HSE06 on r2SCAN geometries run on In-Ga-Zn oxide (amorphous, 2:3:1 metal atomic ratio), O atom (bonded to 2 In and 1 Zn; 3.01 Å from the defect) at an O vacancy holding one H (charge +1; as H on metal; the missing O was bonded to 1 In, 2 Ga and 1 Zn; nearest metals Ga at 1.8 Å, Zn at 2.2 Å, In at 2.4 Å, Ga at 3.1 Å and Zn at 3.5 Å) (remark: such values missed their lab check; a learned potential made the glass; includes a lasting rearrangement of the glass) finished: ¹⁷O quadrupole coupling constant (C_Q) = 5.50 MHz
r2SCAN meta-GGA run on interstitial hydrogen near the Si3N4/Si(111) heterointerface, 0.1 Å into the amorphous Si3N4 from interface 2, bonded to 1 N at charge +1, bonded to 1 Si at charge -1 (remark: one site in one model; shallow levels aren't counted) finished: stable charge state at the Si VBM = 1 e, equilibrium defect charge for the Fermi level at E_C of Si = -1 e
ωB97X-D3(BJ) run on gas-phase ligand exchange between Ta(CH3)4Cl and Al(CH3)3 to form Ta(CH3)5 and Al(CH3)2Cl finished: ΔS_rxn at 298 K and 1 bar = -1.8 J/(mol K), zero-point energy correction to the reaction enthalpy = 0.9 kJ mol⁻¹
r2SCAN+rVV10 run on GeSe glass, one He atom (remark: not checked against measurements; a learned potential made the glass) finished: solution energy at the most stable site (relative to the free gas, negative if bound, median of 5 cells) = 0.06 eV, median of the minimum-energy-site solution energies of 5 cells (ZPVE included, free gas as reference, negative means bound) = 0.09 eV
r2SCAN meta-GGA run on amorphous In-Ga mixed oxide with a molar In-to-Ga ratio of 1:2, Ga atom (bonded to 4 O; to 5 O without the defect; 2.26 Å from the defect) at an O vacancy (charge +2; the missing O was bonded to 3 In and 1 Ga; nearest metals Ga at 2.3 Å, In at 2.3 Å, In at 2.4 Å, In at 2.7 Å and Ga at 2.9 Å) (remark: not checked against measurements; a learned potential made the glass; without the cell's charged background, about 0.2 eV higher per unit of positive charge; with the core hole its sign may differ) finished: initial-state contribution to the Ga 1s binding energy shift from the average over Ga atoms in the defect-free film = 0.27 eV, change in the atom's initial-state Ga 1s binding energy on introducing the defect = -0.07 eV
optB88-vdW//rev-vdW-DF2 run on reaction Ir(MeCp)(chd)* → Ir(chd)* + (MeCp)* on Ir(111) precovered with 5.6 CO per nm², 1.61 nm² cell, chd: 1,3-cyclohexadiene (remark: this method puts whole depositions too far uphill; includes a transfer of charge that depends on the cell, and is probably overstated) finished: ΔE_rxn (species adsorbed separately) = -2.45 eV
r2SCAN meta-GGA run on P42/nmc-phase HfO2 whose cation sites are 6.25% Nd and whose O sites are 1.56% vacant, the vacancies compensating the dopant, clamped to the polar phase's (111) plane at +2% biaxial strain, in its own lowest orientation, one quasi-random Hf30Nd2O63 cell (remark: the same calculation in r2SCAN+rVV10 missed its lab check; the tetragonal cell is distorted, and is tetragonal only on average) finished: energy difference from the polar Pca2_1 film, E − E_film(Pca2_1) = 10.8 meV per formula unit
LAK on r2SCAN geometries run on InP (F-43m) with Zr on 3.12% of the In sites (6.1×10²⁰ cm⁻³), periodic array of neutral dopants, at the undoped r2SCAN+rVV10 lattice, site symmetry -42m, no spin-orbit coupling (remark: not checked against measurements; another form is close in energy, and other methods may prefer it) finished: centroid of the majority-spin Zr d resonance in the conduction band, measured from the valence band maximum = 2.27 eV, bottom edge of the Zr d level (majority spin) in the CB relative to the VBM = 1.93 eV, majority-spin Zr d band top in the conduction band, referenced to the valence band maximum = 2.80 eV, filling of the majority-spin Zr d level in the conduction band = 0.0 %, zirconium share of the majority-spin Zr d band in the conduction band = 49 %
RPBE//rev-vdW-DF2 run on ScCp3 adsorbed on Al/Sc-terminated Al3Sc(111) precovered with 3.4 C2H5 per nm², 2.03 nm² cell (remark: the same calculation in rev-vdW-DF2 missed its lab check on clean surfaces; the layer rearranges into a higher form than its reference, and a lower one may exist) finished: energy of adsorption (negative = exothermic) = 0.80 eV, shift in adsorption energy vs. the clean surface (positive if weaker) = 1.02 eV
PBEsol at r2SCAN's lattice run on alpha-SnO, pair made of a H interstitial and a H interstitial, charge +2, C1 symmetry (remark: the structure may be metastable in r2SCAN) finished: minimum H-O bond distance at the defect site = 0.998 Å, 2nd smallest bond length r(H–O) at the defect centre = 1.003 Å
ωB97X-D3(BJ) run on gaseous Rh(hfac)(NH2)2(CO), hfac: hexafluoroacetylacetonate finished: total dipole moment = 3.31 D
r2SCAN+rVV10 run on free-standing (100) slab of nonpolar orthorhombic (Pbcn) Hf0.5Zr0.5O2 with 6 cation layers, indexed on a 4.9 × 5.7 × 5.2 Å cell, Hf and Zr in alternate planes, with 1 HF taken up on each face per 30 Å² cell (remark: the same calculation in HSE06 missed its lab check; sensitive to the arrangement of H; the k-mesh can miss a band edge) finished: IP (bulk VBM, average of both sides) = 8.25 eV